First-principles data

Si(100)-(2×1), with one H on each dimer atom, etch step Cl2(g) → Cl (on a further Si) + Cl (on the site's own Si and its neighbour Si), with the surface's Si-Si parted (the first reaction of Cl2 near the Si-H end group's bond of (*Si)2(*SiH)SiH), 1.18 nm² cell
functional: r2SCAN+rVV10
zero-point energy contribution to the activation energy from the adsorbed state: -0.01 eV
zero-point energy correction to the transition-state energy, relative to the separated reactants: 0.00 eV
zero-point vibrational energy correction to the adsorption energy before reaction: 0.01 eV
zero-point contribution to the reaction energy, referenced to the separated reactants and taken to the product: 0.04 eV

α-cristobalite SiO2(101) terminated by 4.9 non-geminal single silanol groups per nm², reaction O-SiMe3* + InMe3 → O-InMe2* + SiMe4 (inhibitor's displacement; following O-H* + SiMe3(NMe2) → O-SiMe3* + HNMe2; the grafted Si is bonded to one O of the surface), 1.63 nm² surface cell
functional: r2SCAN+rVV10
ZPE contribution to the surface reaction barrier Ea, referenced to the adsorbed reactant: -0.03 eV
zero-point energy correction to the transition-state energy relative to the separated reactants: -0.01 eV
ΔE_ZPE of adsorption, prior to reaction: 0.01 eV
zero-point energy correction to the reaction energy from the separated reactants to the separated products: 0.02 eV